{"formula": "C_3≡C• centre near the SiO2/diamond(111) interface", "case": "0.7 Å into the diamond from interface 2, total charge 0, reaction: C• + H2 → C-H + H", "xc": "r2SCAN", "remark": "one path at one site in one model; not checked against measurements", "energy of the initial state relative to the neutral dangling bond alone and H2 in the gas [eV]": 0.11, "energy of the transition state relative to the neutral dangling bond alone and H2 in the gas [eV]": 0.56, "energy of the final state relative to the neutral dangling bond alone and H2 in the gas [eV]": 0.14, "reaction energy from separated reactants to separated products [eV]": 0.20}